{"formula": "H_i in a-In-Ga-O (In:Ga = 3:1)", "case": "model 3 (180 atoms/cell)", "xc": "DD-PBE0", "remark": "a learned potential made the glass; the activation energy is too high, to judge by measurements", "activation energy for long-range migration out of the deepest trap site, charge +1 [eV]": 1.28}
{"formula": "H interstitial defect in a low-density amorphous InGaZnO4 network (5.24 g cm⁻³)", "case": "model 8 (168 atoms/cell)", "xc": "HISS", "remark": "a learned potential made the glass; the activation energy is too high, to judge by measurements", "activation energy for long-range migration out of the deepest trap site, charge +1 [eV]": 1.85}
{"formula": "an O vacancy in amorphous In-Zn oxide (In:Zn = 1:1)", "case": "162-atom sample no. 5", "xc": "r²SCAN", "remark": "a learned potential made the glass; not checked against measurements; corrected for the glass's own relaxation", "activation energy for long-range migration out of the deepest trap site, charge +2 [eV]": 1.10}
{"formula": "interstitial H in amorphous Ga-Zn oxide (Ga:Zn = 1:1)", "case": "162-atom sample no. 8", "xc": "r²SCAN", "remark": "a learned potential made the glass; the activation energy is too high, to judge by measurements", "activation energy for long-range migration out of the deepest trap site, charge +1 [eV]": 1.17}
{"formula": "H_i in a-In-Ga-Zn-O (In:Ga:Zn = 4:2:3)", "case": "model 3 (168 atoms/cell)", "xc": "HSE06 (relaxed in HSE06)", "remark": "a learned potential made the glass; the activation energy is too high, to judge by measurements; corrected for the glass's own relaxation", "activation energy for long-range migration out of the deepest trap site, charge +1 [eV]": 1.43}
{"formula": "interstitial H in amorphous In-Ga-Zn oxide (In:Ga:Zn = 2:1:1)", "case": "171-atom sample no. 1", "xc": "r²SCAN", "remark": "a learned potential made the glass; the activation energy is too high, to judge by measurements", "activation energy for long-range migration out of the deepest trap site, charge +1 [eV]": 1.18}
{"formula": "V_O defect in amorphous In-Ga-Zn oxide, In/Ga/Zn = 2/1/3", "case": "model 5 (162 atoms/cell)", "xc": "DD-PBE0", "remark": "a learned potential made the glass; not checked against measurements", "activation energy for long-range migration out of the deepest trap site, charge +2 [eV]": 1.37}
{"formula": "oxygen vacancy in amorphous gallium–zinc oxide (Ga:Zn atomic ratio 5:1)", "case": "model 2 (174 atoms/cell)", "xc": "DD-PBE0", "remark": "a learned potential made the glass; not checked against measurements", "activation energy for long-range migration out of the deepest trap site, charge +2 [eV]": 1.84}